Computed values

compound & system & method & remark & initial-state Al 2p BE shift vs. pristine bulk (one atom, 2.1 Å from defect center) [eV] & initial-state contribution to the Al 2p XPS binding-energy shift from the pristine crystal, averaged over 2 atoms 2.2 Å from the defect centre [eV] & initial-state Al 2p BE shift vs. pristine bulk (one atom, 2.8 Å from defect center) [eV] & initial-state Al 2p ΔBE referenced to the defect-free host (1 atom, distance to defect center 3.3 Å, algebraic minimum over 2 nonequivalent sites at that distance) [eV] & initial-state ΔE$_{B}$(Al 2p) w.r.t. perfect crystal (avg. of 2 atoms at r = 3.3 Å from defect center, higher-valued of 2 site types at this r) [eV] \\
\hline
w-AlN & hafnium–vacancy complex (Hf$_{\mathrm{Al}}$–V$_{\mathrm{N}}$), charge state -2 & r²SCAN & such values missed their lab check, which had only other elements & -1.46 & -1.51 & -1.08 & -0.91 & -0.82 \\